Calculated properties

HSE gives La₂Pd₄Pt₂Ga (C2/m, #12) a calculated band gap of 0.00 eV.
GGA-PBEsol gives SrPb₃V₂O₈ (Amm2, #38) a calculated band gap of 0.00 eV.
HISS gives Ta₇Co (Im3̄m, #229) a calculated band gap of 0.00 eV.
LDA (VWN) predicts that YPdSn₂ (P4/nmm, #129) has a calculated band gap of 0.00 eV.